## Ti3Mo2Co [P4/mmm], neutral Ti on the Co site (Ti_Co), 24-atom cell, from the pure elements
DFT (r2SCAN) results
remark: doubtful
ΔEf: 1.16 eV